DFT results

Formula & Symmetry & System & Functional & Work function [eV] & experiment \\
\hline
(0001) Zr3Fe3GaGe2 surface & P-62m, No. 189 & top layer Fe3Ge2, then Zr3Ga & r²SCAN & 4.4 & - \\
Sc6MgIn & P4/mmm & (001) surface, ending in ScMg over 2 Sc & r²SCAN & 3.2 & - \\
(10-11) Mg13Ir3 surface & R-3c, No. 167 & top layer 2 Mg, then Mg & r²SCAN & 3.7 & - \\
(100) ThPtSn surface & F-43m, No. 216 & top layer Pt, then ThSn & r²SCAN & 3.9 & - \\
(010) LaMg11Ag surface & C2/m, No. 12 & top layer 2 Mg, then 2 Mg and 2 Mg & r²SCAN & 3.9 & - \\
(310) BaCu8P4 surface & I4/m, No. 87 & top layer Cu, then Cu and Cu & r²SCAN & 4.2 & - \\
(10-11) SrAg2Al3 surface & P6/mmm, No. 191 & top layer Ag, then Al & r²SCAN & 4.1 & - \\
(110) C49 titanium disilicide surface & Cmcm, No. 63 & top layer Ti, then Si & r²SCAN & 3.4 & TiSi2 (Fddd): work function = 3.95 eV \\
SrCu2As2 & I4/mmm & (001) surface, ending in half a plane of Sr over As & r²SCAN & 2.2 & - \\
(110) Zr8ON2 surface & C2/m, No. 12 & top layer Zr, then Zr and Zr & r²SCAN & 3.2 & - \\
(001) Sc5Ge2Te2 surface & Cmce, No. 64 & top layer a half-occupied layer of ScTe2, then Ge & r²SCAN & 3.6 & - \\
(210) Sc2Rh5GaB2 surface & P4/mbm, No. 127 & top layer Sc, then Rh (out of Rh3Ga) and Sc & r²SCAN & 4.3 & - \\
(001) Ba4Zn3Al surface & Pmm2, No. 25 & top layer Ba, then Zn & r²SCAN & 1.9 & - \\
(001) ZnTi6N4 surface & Cmcm, No. 63 & top layer ZnTi, then Ti & r²SCAN & 4.1 & - \\
Ho2Au2Sn & P42/mnm & (101) surface, ending in Au over Ho & r²SCAN & 3.6 & - \\
(100) Co7Ga surface & Fm-3m, No. 225 & top layer Co3Ga, then 4 Co & r²SCAN & 4.3 & - \\
(10-10) ErCuGe surface & P6_3mc, No. 186 & top layer a half-occupied layer of Er, then CuGe & r²SCAN & 2.4 & - \\
(110) TiTa5C3 surface & C2/m, No. 12 & top layer Ta, then Ta, 2 C, Ta, Ta and Ti & r²SCAN & 3.9 & - \\
(10-1) double perovskite Sr2YIrO6 surface & P2_1/c, No. 14 & top layer O, then O and O & r²SCAN & 4.5 & - \\
(001) Sr2Ag2Sn surface & C2/c, No. 15 & top layer Sr, then Sn & r²SCAN & 2.4 & - \\
(20-5) Gd8Sn3O8 surface & C2/m, No. 12 & top layer 2 O, then O & r²SCAN & 3.3 & - \\
(110) Nd2Ni2In surface & P4/mbm, No. 127 & top layer a half-occupied layer of In, then Nd & r²SCAN & 3.6 & - \\
(001) PdPtAgZn surface & P4mm, No. 99 & top layer Pd, then Zn & r²SCAN & 4.8 & - \\
(111) ZrCu2Zn surface & Fm-3m, No. 225 & top layer a half-occupied layer of Zn, then Cu & r²SCAN & 4.7 & - \\